## Sr3AsBi (Pmmn, orthorhombic)
WC results
hole effective mass m_h* harmonically averaged over directions: 0.804 mₑ

## MgCdSSe(0 1 0) surface (Cm, monoclinic), film 10.4 angstroms in thickness
DFT-LDA results
VBM depth below vacuum: 6.14 eV